Simulation summary

r2SCAN+rVV10 run on C12H9N3O2S in P-1 finished: effective mass of electrons at an angle of 3° to the crystallographic b axis = 1.5 mₑ, electron effective mass at 14° from the a axis = 26 mₑ
r²SCAN run on CsBa2Al2F11 in I4/mmm finished: electron eff. mass (ab plane) = 0.62 mₑ, electron effective mass along the c axis = 0.59 mₑ
r²SCAN run on LiZnPO4 in R3 finished: electron eff. mass (ab plane) = 0.54 mₑ, electron effective mass along the c axis = 0.53 mₑ
r²SCAN run on Cu2MgS2 in P-3m1 finished: electron eff. mass (ab plane) = 0.23 mₑ, electron effective mass along the c axis = 0.17 mₑ
r2SCAN+rVV10 run on C10H17Cl5ORuS2 in P-1 finished: effective mass of electrons at an angle of 9° to the crystallographic b axis = 11 mₑ, conduction-band effective mass at 20° from the normal to the (001) plane = 19 mₑ
r2SCAN+U+rVV10 run on TlCdFe2Br8 in P1 finished: effective mass of electrons at an angle of 4° to the crystallographic b axis = 7.4 mₑ, conduction-band effective mass at 7° from the normal to the (001) plane = 36 mₑ
r2SCAN+rVV10 run on C30H44N2O4 in P-1 finished: electron effective mass along an axis tilted 16 degrees from [110] = 18 mₑ, electron effective mass along an axis tilted 22 degrees from [1−10] = 24 mₑ
r²SCAN run on zavaritskite (BiOF) in P4/nmm finished: electron eff. mass (ab plane) = 0.36 mₑ, electron effective mass along the c axis = 1.1 mₑ
r2SCAN+rVV10 run on C8H8N8O7 in P-1 finished: electron effective mass at 3° from the a axis = 10 mₑ
r2SCAN+rVV10 run on C6H8N2O4S in P21/m finished: conduction-band effective mass along a = 1.9 mₑ, electron effective mass along [010] = 4.3 mₑ
r2SCAN+U run on Mn3Cr2O8 in C2/m finished: electron effective mass along [010] = 2.3 mₑ, electron effective mass along an axis tilted 17 degrees from [10−1] = 3.2 mₑ, electron effective mass along an axis tilted 16 degrees from [101] = 18 mₑ
r2SCAN+rVV10 run on C7H9NO in Pc finished: electron effective mass at 8° from the normal to the bc plane = 3.2 mₑ, effective electron mass at 8° to the c direction = 5.1 mₑ, electron effective mass along [010] = 5.2 mₑ
r2SCAN+U run on Cs2CrIF6 in I4/mmm finished: electron eff. mass (ab plane) = 11 mₑ, electron effective mass along the c axis = 0.28 mₑ
r2SCAN+U+rVV10 run on Na2SrVCl6 in R3 finished: electron eff. mass (ab plane) = 7.2 mₑ, electron effective mass along the c axis = 6.3 mₑ
r2SCAN+U run on CuMn2V3(PO4)6 in P1 finished: electron effective mass at 5° from the normal to the bc plane = 17 mₑ
r2SCAN+rVV10 run on C2H2F3NO in P2_12_12_1 finished: electron effective mass along the c axis = 9.7 mₑ, conduction-band effective mass along a = 14 mₑ, electron effective mass along [010] = 20 mₑ
r²SCAN run on KCuRe2O8 in P-3 finished: electron eff. mass (ab plane) = 3.2 mₑ, electron effective mass along the c axis = 4.0 mₑ
r2SCAN+rVV10 run on In2S3 in Cc finished: conduction-band effective mass at 7° from the normal to the (001) plane = 0.21 mₑ, me* perpendicular to that axis = 0.24 mₑ
r²SCAN run on ErYCu2O4 in P-3m1 finished: electron eff. mass (ab plane) = 0.82 mₑ, electron effective mass along the c axis = 0.81 mₑ
r²SCAN run on GeRuSe in Pmn2_1 finished: electron effective mass along [010] = 0.54 mₑ, conduction-band effective mass along a = 0.72 mₑ, electron effective mass along the c axis = 2.7 mₑ
r2SCAN+U run on Cr3O4 in I4_1/amd finished: electron eff. mass (ab plane) = 2.5 mₑ, electron effective mass along the c axis = 0.73 mₑ
r2SCAN+rVV10 run on FrH2Cl in Pmmn finished: conduction-band effective mass along a = 0.36 mₑ, electron effective mass along [010] = 0.39 mₑ, electron effective mass along the c axis = 1.1 mₑ
r2SCAN+rVV10 run on Cs2NaZrI6 in C2/m finished: electron effective mass along [010] = 0.81 mₑ, conduction-band effective mass at 18° from the normal to the (001) plane = 11 mₑ, electron effective mass at 18° from the a axis = 38 mₑ
r²SCAN run on K3NdDy2O6 in C2/m finished: electron effective mass along an axis tilted 4 degrees from [101] = 0.67 mₑ, electron effective mass along [010] = 0.71 mₑ, electron effective mass along an axis tilted 9 degrees from [10−1] = 0.75 mₑ
r²SCAN run on Sr2YNbO6 in C2/m finished: electron effective mass along [010] = 0.57 mₑ, electron effective mass along the c axis = 0.74 mₑ, electron effective mass m* parallel to the reciprocal axis a* = 18 mₑ
r²SCAN run on Rb4Mg3F10 in I4/mmm finished: electron eff. mass (ab plane) = 0.55 mₑ, electron effective mass along the c axis = 1.6 mₑ
r2SCAN+rVV10 run on C8H14 in P2_1/c finished: electron effective mass at 15° from the a axis = 1.6 mₑ, electron effective mass along [010] = 1.9 mₑ, conduction-band effective mass at 15° from the normal to the (001) plane = 13 mₑ
r2SCAN+rVV10 run on RbGaZrBr6 in P-31c finished: electron eff. mass (ab plane) = 12 mₑ, electron effective mass along the c axis = 18 mₑ
r2SCAN+U run on PbCd2CoF8 in P2/m finished: conduction-band effective mass along a = 0.71 mₑ, electron effective mass perpendicular to the ab plane = 1.3 mₑ, electron effective mass along [010] = 2.1 mₑ
r²SCAN run on magnetoplumbite-type PbGa12O19 finished: electron eff. mass (ab plane) = 0.33 mₑ, electron effective mass along the c axis = 0.61 mₑ
r2SCAN+U run on FeF2 in Pbcn finished: electron effective mass along the c axis = 0.51 mₑ, conduction-band effective mass along a = 0.56 mₑ, electron effective mass along [010] = 0.60 mₑ
r²SCAN run on Pm2UO6 in Immm finished: conduction-band effective mass along a = 1.4 mₑ, electron effective mass along [010] = 34 mₑ